DFT results

[PBEsol+SOC] Mg₃Pt₂Ag (No. 123): density of states within about 0.2 eV of the Fermi level = 0.269 states/eV per atom
[optB88-vdW] Rb2LaScS4 (P-3m1): formation energy = -2.10 eV per atom
[optB86b-vdW] MoNiSi (No. 74) (remark: doubtful: it includes the strain energy of another functional's geometry): formation energy = -0.46 eV per atom
[HISS] FeGa2Te4 (P-42m), -3.6% uniaxial strain along [001], other dimensions held (remark: not the ground state): largest spin moment on one atom = 3.647 μB, energy relative to the unstrained cell = 6.949 meV/atom, uniaxial stress, positive in tension = -2.046 GPa
[PBEsol] IrBiP (No. 14): formation energy = -0.41 eV per atom
[DD-PBE0+SOC] BaHfP2O8 (C2/m): calculated smallest direct gap = 8.754 eV
[HSE06] CuAlSn₂O₆ (No. 146): volume = 10.8 Å³ per atom
[PBEsol] In₃B₂P₄Sb (No. 160): volume = 19.3 Å³ per atom
[PET-OMAD-S (machine-learned potential)] Mg₂Zn₃CdSe₄Te₂ (No. 8): formation energy = -0.66 eV per atom
[r2SCAN] YAuSSe (No. 35): mean electron effective mass = 0.24 electron masses
[PBEsol+DMFT] K2CuF2Br2 (C2/m): largest lasting moment of a d shell in the paramagnet = 0.916 μB, largest instantaneous moment of a d shell = 0.961 μB
[PBEsol] ordered Ba₀.₂₅Ca₀.₇₅O (No. 65): volume = 15.4 Å³ per atom
[PET-OMAD-S (machine-learned potential)] SnSi₄Ge₂C (No. 6), +1% biaxial strain in the (001) plane: lowest optical phonon at the zone centre (negative if imaginary) = 65.31 cm⁻¹
[BEEF-vdW] Y2PdAg (Fm-3m): volume = 23.2 Å³ per atom
[PBEsol+SOC] Ti4NbCu3 (P4/mmm): net magnetic moment = 0.25 μB per atom
[PET-OMat-S (machine-learned potential)] BaTiS3 (R-3c): formation energy = -1.61 eV per atom
[rVV10] MoPt₂S₆ (No. 12): density of states within about 0.2 eV of the Fermi level = 0.272 states/eV per atom, spin polarisation near the Fermi level = 68.84 %, largest spin moment on one atom = 1.279 μB
[HISS] Y4C2SbP (P-6m2): density of states within about 0.2 eV of the Fermi level = 0.230 states/eV per atom
[PBEsol] ordered Cd₀.₅Hg₀.₅S (No. 160): lowest optical phonon at the zone centre (negative if imaginary) = 30.72 cm⁻¹, lattice thermal conductivity across the c axis at 300 K = 2.656 W/(m K)
[PET-MAD-S 1.6 (machine-learned potential)] ordered Al₁.₅Ga₀.₅PBi (No. 5): formation energy = -0.27 eV per atom
[r2SCAN+D3(BJ)-ATM] strontium orthogermanate (No. 11): lowest optical phonon at the zone centre (negative if imaginary) = -28.48 cm⁻¹, mean electronic relative permittivity = 3.093, long-wavelength refractive index (mean over directions) = 1.759
[LDA] Sr5CaAg4In2 (C2/m): formation energy = -0.37 eV per atom
[PBEsol] CuIn₃Sb₂Te₂ (No. 115): shear modulus (Hill average) = 19.95 GPa, Young's modulus (Hill average) = 52.30 GPa, elastic constant C11 = 77.45 GPa, elastic constant C12 = 23.74 GPa, elastic constant C13 = 37.66 GPa, elastic constant C33 = 62.14 GPa
[PBEsol] ordered ZnS₀.₇₅Te₀.₁₂₅Se₀.₁₂₅ (No. 6): calculated smallest direct gap = 1.697 eV